Computed values

r2SCAN+rVV10 run on α-cristobalite SiO2(101) with 2.4 OSiMe3 and 2.4 OH per nm², Mo atom (bonded to 5 Cl, and to O of the surface) of intact adsorbed MoCl5, coverage 0.61 per nm² (remark: one of several forms of this termination) finished: shortest bond length Mo-Cl = 2.24 Å, longest bond length Mo-Cl = 2.35 Å, bond length Mo-O (to the surface) = 2.30 Å, height above the adsorbate-free surface's top heavy atom = -1.3 Å
r2SCAN+rVV10 run on bare Ag(111), Mo atom (in Cl4Mo; bonded to 4 Cl, and to 2 Ag of the surface) of the adsorbed product of the step MoCl5 → MoCl4* + Cl*, coverage 0.87 per nm² (remark: may be in another magnetic state; the product may have lower forms) finished: shortest bond length Mo-Cl = 2.42 Å, longest bond length Mo-Cl = 2.48 Å, shortest bond length Mo-Ag (to the surface) = 2.72 Å, longest bond length Mo-Ag (to the surface) = 3.28 Å, height above the adsorbate-free surface's top heavy atom = 2.4 Å
r2SCAN+rVV10 run on bare Cu(110) surface, Mo atom (in Cl4Mo; bonded to 4 Cl, and to 5 Cu of the surface) of the adsorbed product of the step MoCl5 → MoCl4* + Cl*, adsorbed at a surface density of 0.93 × 10¹⁴ per cm² (remark: the product may have lower forms) finished: shortest bond length Mo-Cl = 2.43 Å, longest bond length Mo-Cl = 2.50 Å, shortest bond length Mo-Cu (to the surface) = 2.72 Å, longest bond length Mo-Cu (to the surface) = 2.97 Å, height above the adsorbate-free surface's top heavy atom = 1.7 Å